Compound, Symmetry, Case, Method, Work function [eV]
BaPdInGa intermetallic, R3m, "(11-20)-oriented surface, film 6.7 angstroms in thickness", hybrid DFT (HSE06), 2.9